Computed values

a polar o-phase (Pca21) Hf0.5Zr0.5O2 (100) film with 6 layers of metal ions and vacuum on both sides (polar axis c, Hf and Zr in alternate planes, with 1 × (3 O replaced by 2 N) on each face per 26 Å² cell) was studied in r2SCAN+rVV10 (remark: not checked against measurements), where its average bond length of 4-fold coordinated N at the negative polar surface equals 2.18 Å, its mean Bader charge on N atoms coordinated to 4 cations on the negatively poled surface equals -1.72 e, its average bond length of 2-fold coordinated O at the negative polar surface equals 2.01 Å and its mean Bader charge on O atoms coordinated to 2 cations on the negatively poled surface equals -1.29 e.